First-principles data

TaPd (P4/mmm), (110) surface, 3.9 Å film
functional: AM05
DOS within ~0.2 eV of EF: 1.021 states/eV per atom

HfWN (11-20) surface (P3m1), 4.7 Å slab
functional: DFT (PBEsol)
DOS within ~0.2 eV of EF: 0.606 states/eV per atom

RuRh2Pt (I-4m2), (100) surface, 9.5 Å film
functional: r²SCAN+SOC
remark: doubtful
DOS within ~0.2 eV of EF: 1.413 states/eV per atom

Nb2IrAl3, (10-10) film, film thickness ~9 Å, plane indexed on the ordered lattice, Ga replacing the outermost Al atoms
functional: HISS
DOS within ~0.2 eV of EF: 0.348 states/eV per atom

TaWN (100) surface (P4/nmm), 6.1 Å slab
functional: hybrid DFT (HSE06)
DOS within ~0.2 eV of EF: 0.516 states/eV per atom

RuCuZn2 (Fm-3m), (110) surface, 8.3 Å film
functional: rVV10
remark: doubtful: the average over energy may be far from the value at the Fermi level itself, and can even change the other way
DOS within ~0.2 eV of EF: 0.529 states/eV per atom

Ta5W4Al (101) surface (P4/mmm), 9.6 Å slab
functional: GAM
DOS within ~0.2 eV of EF: 0.744 states/eV per atom

CaPdGa2Ge (I4mm), (100) surface, 8.2 Å film
functional: hybrid DFT (HSE06)
DOS within ~0.2 eV of EF: 0.267 states/eV per atom

YCuPb (P63mc)
functional: hybrid DFT (HSE06)
DOS within ~0.2 eV of EF: 0.114 states/eV per atom

AuCu2In4, (100) film, film thickness ~11 Å, plane indexed on the ordered lattice, Ag replacing the outermost In atoms
functional: optB88-vdW
remark: doubtful
DOS within ~0.2 eV of EF: 0.439 states/eV per atom

Hf2Ru (P4/mmm)
functional: DFT (r2SCAN)
DOS within ~0.2 eV of EF: 0.655 states/eV per atom

CrFeSb4 (P2/m)
functional: r²SCAN+rVV10
DOS within ~0.2 eV of EF: 0.416 states/eV per atom
spin polarization ratio near the Fermi energy: -50.73 %
maximum site-projected spin moment: 3.354 μ_B